{"formula": "AlPSe2S2", "sg": "P222", "case": "free carriers (electrons)", "xc": "HSE06+SOC", "S at carrier concentration 1e+18 cm⁻³ and T = 900 K [μV/K]": -700, "S at carrier concentration 1e+19 cm⁻³ and T = 900 K [μV/K]": -502, "S at carrier concentration 1e+20 cm⁻³ and T = 900 K [μV/K]": -306, "S at carrier concentration 1e+21 cm⁻³ and T = 900 K [μV/K]": -119}
{"formula": "Mg2InCr3S8", "sg": "R-3m", "xc": "r2SCAN meta-GGA", "u_rms,∥c(S, 298 K) [Å]": 0.086, "root-mean-square displacement of sulfur perpendicular to the c axis at 298 K [Å]": 0.085}
{"formula": "Y3IrPt2Sn3", "sg": "P-62m", "xc": "PBEsol+SOC", "resistivity at room temperature with current parallel to a [micro-ohm cm]": 49, "c-axis resistivity at room temperature [micro-ohm cm]": 16}
{"formula": "Rb2SiP4O13", "sg": "P-1", "xc": "r2SCAN meta-GGA", "electron Fröhlich coupling constant": 3.42, "electron polaron binding energy E_p [meV]": 176, "electron polaron effective mass [m₀]": 1.1, "average energy of the polar longitudinal-optic modes [meV]": 49}
{"formula": "β-vanadium(V) oxide", "xc": "r2SCAN+SOC", "900 K intrinsic carrier concentration [cm⁻³]": 1e+16}
{"formula": "Ba2ZnAs2", "sg": "Cmc21", "case": "at 300 kelvin", "xc": "r2SCAN+rVV10", "frequency at which the normalised accumulated lattice thermal conductivity reaches 50% [cm^-1]": 36, "frequency at which the normalised accumulated lattice thermal conductivity reaches 90% [cm^-1]": 104}
{"formula": "MoO3", "sg": "P63/m", "xc": "r2SCAN meta-GGA", "average on-site IFC (Mo) [N/m]": 798, "average on-site IFC (O) [N/m]": 284}
{"formula": "potassium pentafluoroantimonate(III)", "sg": "Cmcm", "case": "free carriers (electrons)", "xc": "r2SCAN+SOC", "S at carrier concentration 1e+18 cm⁻³ and T = 600 K [μV/K]": -679, "S at carrier concentration 1e+19 cm⁻³ and T = 600 K [μV/K]": -481, "S at carrier concentration 1e+20 cm⁻³ and T = 600 K [μV/K]": -289, "S at carrier concentration 1e+21 cm⁻³ and T = 600 K [μV/K]": -135}
{"formula": "aluminium oxychloride", "sg": "Pmmn", "case": "free carriers (electrons)", "xc": "r2SCAN+SOC", "S at carrier concentration 1e+18 cm⁻³ and T = 300 K [μV/K]": -376, "S at carrier concentration 1e+19 cm⁻³ and T = 300 K [μV/K]": -188, "S at carrier concentration 1e+20 cm⁻³ and T = 300 K [μV/K]": -56}
{"formula": "BaSrGa4O8", "sg": "Imm2", "xc": "r2SCAN meta-GGA", "centre of the most intense infrared absorption band [cm^-1]": 651, "integrated IR intensity (strongest peak) [km/mol]": 968, "total IR intensity [km/mol]": 7560, "highest polar LO phonon frequency [cm^-1]": 819}
{"formula": "LaCu2O4", "sg": "C2/c", "case": "at 600 kelvin", "xc": "r2SCAN meta-GGA", "frequency at which the normalised accumulated lattice thermal conductivity reaches 50% [cm^-1]": 62, "frequency at which the normalised accumulated lattice thermal conductivity reaches 90% [cm^-1]": 158}
{"formula": "LuTa7O19", "sg": "P-6c2", "xc": "r2SCAN meta-GGA", "remark": "signs depend on the cell's orientation", "ionic Pockels tensor component r22^ion [pm/V]": -0.23}
{"formula": "M'-holmium tantalate", "xc": "r2SCAN meta-GGA", "vibrational Helmholtz free energy at 50 K [meV/atom]": 67, "vibrational Helmholtz free energy at 100 K [meV/atom]": 66, "vibrational Helmholtz free energy at 200 K [meV/atom]": 56, "vibrational Helmholtz free energy at 298 K [meV/atom]": 39, "vibrational Helmholtz free energy at 600 K [meV/atom]": -49, "vibrational Helmholtz free energy at 1000 K [meV/atom]": -220}
{"formula": "BaB12H12", "sg": "P31c", "xc": "r2SCAN meta-GGA", "remark": "signs depend on the cell's orientation", "piezoelectric stress coefficient e11 [C/m²]": 0.07, "piezoelectric stress coefficient e15 [C/m²]": 0.01, "piezoelectric stress coefficient e31 [C/m²]": 0.00, "piezoelectric stress coefficient e33 [C/m²]": 0.00}
{"formula": "CdSnGeAsP", "sg": "P1", "xc": "r2SCAN meta-GGA", "DOS-weighted average phonon frequency ω_av [cm^-1]": 160, "Debye temperature from the mean lattice vibrational frequency [K]": 308, "maximum phonon gap [cm^-1]": 37, "zero-point energy (ZPE) [meV/atom]": 29.8, "specific heat at constant volume at 298 K [J/g·K]": 0.286}
{"formula": "AgMg2AlS4", "sg": "I-42m", "case": "at 600 kelvin", "xc": "r2SCAN meta-GGA", "lattice contribution to the thermal conductivity parallel to a [W/m·K]": 1.6, "lattice contribution to the b-axis thermal conductivity [W/m·K]": 1.6, "c-axis lattice thermal conductivity [W/m·K]": 1.8}